Q: What does MACE-MPA-0 (machine-learned potential) give for tetragonal CaAu2Se4 in No. 88?
A: The E_f is -0.56 eV/atom.